First-principles data

formula; symmetry; case; theory; remark; result
amorphous HfO2 with 6.7 OH per nm²; -; O atom (bonded to C, and to Hf of the surface) of intact adsorbed benzaldehyde, coverage 0.84 per nm²; r2SCAN on r2SCAN+rVV10 geometries; one small patch, and a learned potential made the glass; "Bader charge of O (ground state) -1.19 e; Bader charge of O (with the core hole, counting its charge) -0.72 e; adsorbate's gain of Bader electrons with the core hole (which overstates the charge transfer) 0.17"
α-cristobalite SiO2(101) with 4.9 single silanols per nm²; -; "O atom (in a molecule with no bond to the surface; bonded to H and C; accepting 2 H bonds from O, donating an H bond to O) of intact adsorbed iPrOH, coverage 0.61 per nm²"; r2SCAN on r2SCAN+rVV10 geometries; -; "Bader charge of O (ground state) -1.23 e; Bader charge of O (with the core hole, counting its charge) -0.76 e; adsorbate's gain of Bader electrons with the core hole (which overstates the charge transfer) 0.13"
alpha-Al2O3; R-3c; C on Al's site next to Zn on Al's site, charge 0; r²SCAN; -; "Bader charge of O (one atom 2.8 Å from the defect's centre) -1.65 e; Bader charge of O (one atom 2.9 Å from the defect's centre) -1.68 e; Bader charge of O (one atom 3.1 Å from the defect's centre) -1.58 e; Bader charge of O (mean over 3 atoms 3.4 Å from the defect's centre) -1.65 e; Bader charge of Al (one atom 3.4 Å from the defect's centre) 2.53 e; Bader charge of O (one atom 3.8 Å from the defect's centre) -1.65 e"